## a-HfO2 (6.7 OH/nm²), reaction HfCl4 → HfCl3* + Cl* at a full inhibitor layer of trimethoxy(phenyl)silane (bound by SiPh(OMe)3 + H* → SiC8H11O2* + CH4O; 2.5 per nm²), in-plane cell area 1.19 nm²
r2SCAN+rVV10 results
remark: not checked against measurements; one patch of a glass that a learned potential made
energy change of reaction from isolated reactants to adsorbed products: 0.46 eV

## lone rhodium adatom on suspended monolayer graphene with a subnanometre one-ring pore (six C atoms removed) whose 6 edge atoms are each capped by one hydrogen atom
r2SCAN+rVV10 results
remark: this method missed its lab check
maximum binding energy over all sites, relative to the free atom (positive = bound): 2.07 eV
transition-state energy relative to the isolated atom, for passage through the sheet: -1.25 eV
energy change on moving one Rh atom from the bulk to its most stable site: 3.72 eV
energy relative to bulk Rh at the transition state for passing through: 4.54 eV
energy of the most strongly bound site measured from the adatom state on the pristine sheet: -0.68 eV
energy relative to an adatom on the pristine sheet at the transition state for passing through: 0.14 eV

## surface reaction CH2CCHC* + O* ⟶ CHCCHC* + OH* on the Ir(111) slab
rev-vdW-DF2 results
remark: this method missed its lab check; a much lower path may exist
ΔE‡ from the separately adsorbed reactants: 1.56 eV

## the reaction NH2* + O* → NH* + OH* on Al-terminated Al3Ta(110)
optB88-vdW//rev-vdW-DF2 results
remark: not checked against measurements
energy change of the surface reaction, each species adsorbed on its own: 0.42 eV

## H_i (intralayer) in free-standing monolayer 1T-PtSe2
r2SCAN+rVV10 results
thermodynamically stable charge state with the Fermi level at mid-gap: 0.00 e

## H/Ru(0001) (1 ML, fcc hollow), N atom (in C10H31N5Ta, which has no bond to the surface; bonded to 2 C and Ta; N-C 1.45 Å, N-Ta 1.99 Å; one of 3 alike) of reacted Ta(NMe2)5 (turned into C10H31N5Ta (with H from the slab, with no bond to the surface)), adsorption density 0.99 nm⁻²
PBEsol ΔSCF on r2SCAN+rVV10 geometries results
remark: its lab check passed, but had no case like this; other products may be lower; the hole is probably overscreened in this small cell; a charge-transfer final state, so the main line may lie higher
N 1s core-electron binding energy (CEBE) from EF on a scale anchored to one measured line: 400.06 eV

## Al/F co-substituted polar orthorhombic Hf0.5Zr0.5O2, Al at 12.5% of the cation sublattice and F at 6.25% of the anion sublattice, fully relaxed Hf14Zr14Al4O60F4 supercell, one special quasi-random structure
r2SCAN meta-GGA results
remark: not checked against measurements; a more distorted form of the stress-free polar phase is lower
ε∞ (mean): 4.54

## a-InGaZnO4 (6.9 OH/nm²), Zn atom (in HOZn; bonded to O, and to 3 O of the surface) of the adsorbed product of the step O-ZnEt* + H2O → O-Zn(OH)* + C2H6 (earlier: ZnEt2 binds at O-H and loses Et as C2H6), adsorption density 0.86 nm⁻²
r2SCAN on r2SCAN+rVV10 geometries results
remark: one small patch, and a learned potential made the glass; the surface is metastable, as it has a lower form; the product may have lower forms
atoms-in-molecules (AIM) charge on Zn in the ground state: 1.29 e
q_Bader(Zn) with the core hole (hole charge included): 1.89 e
Bader electrons gained by the adsorbate upon core-hole creation (overestimates the charge transfer): 0.34

## In-Ga-Zn oxide (amorphous, 3:2:1 metal atomic ratio), In atom (bonded to 6 O; 3.05 Å from the defect) at interstitial H (charge +1; as a hydroxyl; nearest metals Ga at 2.4 Å, In at 2.6 Å, Zn at 2.6 Å, Ga at 2.8 Å and In at 3.1 Å)
LAK on r2SCAN geometries results
remark: such values missed their lab check, which had only other elements; a learned potential made the glass
¹¹⁵In C_Q: -146 MHz

## free-standing (112) slab of tetragonal (P42/nmc) ZrO2 with 10 cation layers, indices based on a 3.6 × 3.6 × 5.2 Å unit cell, bare surfaces
LDA on r2SCAN+rVV10 geometries results
remark: not checked against measurements
E_surf (mean of both faces): 1.83 J/m^2
ΔE vs. bulk monoclinic (P21/c): 477.9 meV per cation
parent bulk phase energy with the monoclinic (P21/c) bulk set to zero: 54.7 meV per cation
absolute difference in E_vac between the top and bottom surfaces: 0.00 eV

## ordered Hf0.5Zr0.5O2 (Pc), substitutional Cu on the Hf site, polar orthorhombic polymorph, (001) planes occupied alternately by hafnium and zirconium, defect with net charge +2, electron spin 3/2 and symmetry close to C1
DD-PBE0 on HSE06 geometries results
remark: a lower, rearranged state exists
sum of Cu atomic spin populations: 0.00 electrons
sum of Hf atomic spin populations: -0.04 electrons
sum of O atomic spin populations: 3.09 electrons
sum of Zr atomic spin populations: -0.05 electrons

## (0001) surface of β-Si3N4 covered with NH2 (6.0 nm⁻²) and NH (6.0 nm⁻²), reaction N-SiH2I* + H → N-SiHI* + H2 (hydrogen abstraction by a radical; following N-H* + SiH2I2 → N-SiH2I* + HI; the grafted Si is bonded to one NH of the surface), A_cell = 1.50 nm²
r2SCAN+rVV10 results
outward dipole of the supercell after the reaction and removal of any gaseous by-product, minus that of the pre-reaction surface: -0.07 e Å